DFT-PBEsol gives NbO4W (Cmmm) (at 10 GPa) a volume of 11.0 Å³ per atom. PET-OMAD-S (machine-learned potential) predicts that CN2Sr6Te (P4/mmm) has a volume of 25.1 Å³ per atom.